Within DFT (r2SCAN), the (100) face of tetragonal SrNbIr [P4/nmm] (6.8 Å thick) is found to have a surface energy per unit area of 1.41 J m-2. The (110) surface of YSc4Hf [Amm2] (8.3 Å film) was studied in DFT (PBEsol), where its surface energy per unit area equals 1.48 J m-2. The (110) face of tetragonal Mg3La4Sc [P4/mmm] (11.0 Å thick) was studied in DFT (r2SCAN), where its surface energy per unit area equals 0.84 J m-2. Within rigid-ion Morse (force field), the (110) face of monoclinic Ni2Ge3O8 [C2/m] (14.6 Å thick) is found to have a surface energy per unit area of 1.66 J m-2. The (11-20) face of trigonal Cs2FeF6 [P-3m1] (12.2 Å thick) was studied in DFT (PBEsol), where its surface energy per unit area equals 0.19 J m-2. The (001) face of monoclinic RbBS3 [P2_1/c] (5.6 Å thick) was studied in DFT (PBEsol), where its surface energy per unit area equals 0.29 J m-2. The (100) face of tetragonal SrAu2ZnSn [I-4m2] (6.6 Å thick) was studied in hybrid DFT (HSE06) (remark: doubtful: it includes the strain energy of another functional's geometry), where its surface energy per unit area equals 0.78 J m-2. Within DFT (PBEsol), the (001) surface of Ba2NbN3 [C2/c] (6.6 Å film) is found to have a surface energy per unit area of 0.70 J m-2. The (100) surface of NiAuSn2 [Pmmn] (7.7 Å film) was studied in DFT (LDA) (remark: doubtful: it includes the strain energy of another functional's geometry), where its surface energy per unit area equals 0.88 J m-2. Within DFT (PBEsol), the (100) face of tetragonal MgInAl [P4/nmm] (10.8 Å thick) is found to have a surface energy per unit area of 0.70 J m-2. Within DFT (LDA), the (110) face of tetragonal Ir4RhAl5 [P4/mmm] (4.2 Å thick) (remark: doubtful: it includes the strain energy of another functional's geometry) is found to have a surface energy per unit area of 2.72 J m-2. The (010) face of monoclinic Na2TiNi2S4 [C2/m] (7.0 Å thick) was studied in DFT (PBEsol), where its surface energy per unit area equals 0.81 J m-2. The (010) surface of Ta5Pd [Cmmm] (6.7 Å film) was studied in BEEF-vdW (remark: doubtful: it includes the strain energy of another functional's geometry), where its surface energy per unit area equals 2.92 J m-2. The (11-20) surface of Ba2MgAu [R3m] (9.5 Å film) was studied in HISS (remark: doubtful: it includes the strain energy of another functional's geometry), where its surface energy per unit area equals 0.42 J m-2. The (110) face of monoclinic Mg2Nb2O7 [C2/m] (10.4 Å thick) was studied in PET-MAD-S 1.6 (machine-learned potential), where its surface energy per unit area equals 0.71 J m-2. The (101) surface of SrCuAsF [P4/nmm] (11.0 Å film) was studied in DFT (PBEsol), where its surface energy per unit area equals 0.75 J m-2.